DFT results

Ge$_6$SnTe$_8$ [No. 148] by SCAN+rVV10 (remark: doubtful: it includes the strain energy of another functional's geometry) => formation enthalpy 0.0 eV atom⁻¹
Cu2IrAl3 [P4/mmm] by SCAN (remark: doubtful: it includes the strain energy of another functional's geometry) => formation enthalpy -0.6 eV atom⁻¹
Ag$_2$MgSnSTe$_3$ [No. 9] by HISS => CBM effective mass 0.16 m0
Mn$_2$Fe$_5$Pd$_3$ [No. 10] by MACE-MPA-0 (machine-learned potential) (remark: without LO-TO splitting) => ω$_{max}$(Γ) 246 cm⁻¹
Sr$_2$Zn$_4$GeSi$_3$ [No. 115] by r²SCAN => average volume per atom 19 A^3/atom
Hf$_2$CrNi [No. 123], at the lattice parameters of Hf$_2$CrPt by r²SCAN => polycrystalline longitudinal sound velocity 3.822 km/s, polycrystalline transverse sound velocity 1.933 km/s, elastic-constant Debye temperature T$_D$ 249.6 K
Ag2In2GaSn3 [C222], +2% biaxial strain in the (100) plane by DFT-LDA => computed band-gap energy 0.0 eV
Ga$_3$Al$_3$N$_4$P$_2$ [No. 156], -4.5% [11$\bar{2}$0] uniaxial strain by r²SCAN => average volume per atom 13 A^3/atom